Computed values

Crystal	Symmetry	System	Theory	Electron work function [eV]
Mo₅V₄(1 0 0) slab	I4/mmm, no. 139	9.1 Å thick layer	r²SCAN+SOC	3.78
PtIrGe₂(0 1 0) slab	P2₁/m, no. 11	7.4 Å thick layer	r²SCAN+SOC	4.82